Q: What does PET-OMAD-S (machine-learned potential) give for LiAg2Al3Te6 (P31m)?
A: The polycrystalline transverse sound velocity is 1.535 km/s and the elastic Debye temperature θ$_{D}$ is 173.6 K.

Task: estimate the DFT (r2SCAN) result for calcium scandate (CaSc$_{2}$O$_{4}$) (P2$_{1}$/m).
Answer: density ρ 3.528 g/cm³, average distance from each atom to its closest neighbor 2.115 Å, lattice parameter a 6.091 Å, unit-cell parameter b 4.090 Å, cell length c 7.508 Å and conventional unit-cell parameter β 102.5 deg
In experiments on CaSc2O4 (Pnma), the density is 3.89 g/cm³.

Q: What does DFT (LDA) give for In4GeSb2S (I-42m)?
A: The atomic volume is 30 A^3/atom.

Task: estimate the DFT (PBEsol) result for ScAlWO$_{6}$ (P312).
Answer: elastic stiffness constant C$_{13}$ 115.0 GPa, elastic stiffness constant C$_{33}$ 231.9 GPa, elastic stiffness constant C$_{44}$ 88.74 GPa, polycrystalline Poisson's ratio ν (Hill average) 0.287, speed of sound (longitudinal, polycrystalline) 7.088 km/s and polycrystalline transverse sound velocity 3.876 km/s

Task: estimate the hybrid DFT (HSE06) result for Zn5S2SeTe2 (Cm) (-2% biaxial strain in the (001) plane).
Answer: theoretical band gap 1.9 eV

Task: estimate the r²SCAN+SOC result for Zr2NbSi2 (P4/mbm).
Answer: theoretical band gap 0.0 eV

Q: What does r²SCAN+rVV10 give for Zr$_{2}$AuCu (Cmmm)?
A: The theoretical band gap is 0.0 eV.

Task: estimate the hybrid DFT (HSE06) result for ZrTe$_{4}$ (P4/mcc) (in the unit cell of TiTe$_{4}$).
Answer: theoretical band gap 0.0 eV

Q: What does r²SCAN+D3(BJ) give for TiP2O6F2 (P-3m1)?
A: The theoretical E$_{g}$ (direct) is 2.800 eV.

Task: estimate the hybrid DFT (HSE06) result for Mo$_{4}$Al$_{3}$Pt (Fmm2).
Answer: theoretical band gap 0.0 eV

Q: What does DFT (PBEsol) give for CuInSiTe$_{3}$Se (P1)?
A: The atomic volume is 28 A^3/atom.

Task: estimate the PBEsol+DMFT result for RuPb$_{2}$ (I4/mcm).
Answer: maximum dynamically screened moment of a d shell in the paramagnetic state 0.210 μ_B, largest unscreened (instantaneous) d-shell local moment 1.502 μ_B and quasiparticle mass enhancement 1/Z 1.217

Task: estimate the DFT (PBEsol) result for CuInSn (F-43m).
Answer: elastic Debye temperature θ$_{D}$ 217.2 K

Task: estimate the hybrid DFT (HSE06) result for VTiCN (R3m) (external pressure of 7.5 GPa) (remark: without LO-TO splitting).
Answer: highest-frequency Γ mode without LO–TO splitting 758 1/cm

Task: estimate the AM05 result for CaZrPd$_{2}$ (P4/mmm).
Answer: E$_{form}$ -0.6 eV/atom

Q: What does hybrid DFT (HSE06) give for Ni$_{2}$In$_{2}$Sb (P-3m1)?
A: The G$_{VRH}$ is 30.39 GPa, the E$_{VRH}$ is 82.88 GPa, the elastic stiffness constant C$_{11}$ is 142.3 GPa, the elastic stiffness constant C$_{12}$ is 85.67 GPa, the elastic stiffness constant C$_{13}$ is 76.99 GPa and the elastic stiffness constant C$_{33}$ is 146.7 GPa.

Q: What does hybrid DFT (HSE06) give for rubidium hexafluoroantimonate (RbSbF$_{6}$) (Fm-3m) (in the unit cell of CsSbF$_{6}$)?
A: The average distance from each atom to its closest neighbor is 2.038 Å.

Task: estimate the PET-MAD-S 1.6 (machine-learned potential) result for In2AlNAs2 (P3m1).
Answer: E$_{form}$ -0.3 eV/atom

Q: What does DFT (PBEsol) give for Zn4InGaO7 (P63/mmc) (+2% uniaxial strain along [1-100]) (remark: without LO-TO splitting)?
A: The highest-frequency Γ mode without LO–TO splitting is 616 1/cm.

Task: estimate the SevenNet-0 (machine-learned potential) result for lead antimonate (Pb$_{2}$Sb$_{2}$O$_{7}$) (C2/m) (in the unit cell of Ca$_{2}$Sb$_{2}$O$_{7}$).
Answer: lowest optical-branch frequency at the BZ center (negative for an imaginary mode) -74.47 1/cm

Task: estimate the DFT (PBEsol) result for Fe6SnSi (P4/mmm).
Answer: elastic stiffness constant C$_{13}$ 186.2 GPa, elastic stiffness constant C$_{33}$ 211.1 GPa, elastic stiffness constant C$_{44}$ 142.8 GPa, maximum spin magnetic moment on a single atom 2.657 μ_B, polycrystalline Poisson's ratio ν (Hill average) 0.333 and speed of sound (longitudinal, polycrystalline) 5.984 km/s

Task: estimate the rMS-RPBEl result for Ta$_{2}$Nb$_{4}$C$_{3}$N$_{3}$ (P3m1).
Answer: theoretical band gap 0.0 eV

Task: estimate the WC result for Mn$_{2}$InGa (P4/mmm).
Answer: average DOS within approximately ±0.2 eV of the Fermi level 0.447 states/eV per atom, mean Fermi speed 4.204 10⁵ m/s, spin polarization near E$_{F}$ -22.14 % and maximum spin magnetic moment on a single atom 2.470 μ_B

Q: What does HSE06+BSE give for AlNbO4 (I41md)?
A: The lowest direct exciton binding energy is 0.613 eV and the n(589 nm) with excitonic effects is 2.276.